{"compound": "individual Mn atom on an uncovered MgO(100) substrate", "system": "no reaction with the surface", "method": "DFT-PBEsol", "remark": "the same calculation in r2SCAN+rVV10 missed its lab check", "adatom binding energy Eb, free-atom reference (positive = bound) [eV]": 1.05}